Nb6 Os1 Pt1 in Pm-3, cubic by DFT-r2SCAN => enthalpy of formation -0.40 eV/atom
As3 Li1 Zn4 in R-3m, rhombohedral by DFT-PBE => enthalpy of formation -0.26 eV/atom
Li2 Se3 Sn1 in Cc, monoclinic by optB86b-vdW => enthalpy of formation -0.83 eV/atom
H1 Mn2 Na1 O4 in P-1, triclinic by r²SCAN+U+rVV10 => enthalpy of formation -1.85 eV/atom